Calculated properties

amorphous-phase InGaZnO4, In atom (with a share of the trapped electrons; neighbours O at 2.14, 2.20, 2.30 and 2.36 Å; nearest metal In at 2.93 Å; 2.85 Å from the defect) at interstitial H (charge -1; as a hydroxyl; nearest metals Ga at 2.5 Å, In at 2.7 Å, In at 2.9 Å, In at 2.9 Å and Zn at 3.0 Å) by r2SCAN ΔSCF (remark: not checked against measurements; a learned potential made the glass; it may ionize in a larger cell; metals trap two of the electrons, and in HSE06 such forms are almost never as stable as charge +1; includes a lasting rearrangement of the glass; without the cell's charged background, about 0.2 eV higher per unit of positive charge) → core-level In 3d binding-energy shift (relative to its element's mean in the defect-free film) -0.72 eV
the gas-phase reaction Si(NMe2)3(NEt2) → SiH(NMe2)3 + EtN=CHMe by transition-state theory on ωB97M(2)//PBE0-D3(BJ) (remark: not checked against measurements) → log10 of the high-pressure rate constant in s⁻¹ (200 °C) -21.9, log10 of the high-pressure rate constant in s⁻¹ (300 °C) -15.8, log10 of the high-pressure rate constant in s⁻¹ (400 °C) -11.5